optB88-vdW predicts that a sheet of TaS2 (two layers, turned 180°, S over Ta) has a density of electronic states g(E) within roughly 0.2 eV on either side of the Fermi level of 0.801 states/eV per atom and an adhesion energy between the two layers of 0.468 J m⁻².